DFT results

We ran DFT-LDA on yttrium-doped wurtzite Al0.67Sc0.33N (16.7% of cation sites) ((0001) film, +3% epitaxial strain, one Al24Sc16Y8N48 SQS supercell) (remark: not checked against measurements; functionals disagree widely) and found that its static permittivity perpendicular to c (at fixed strain) is 11.80 and its static permittivity along c (at fixed strain) is 34.88.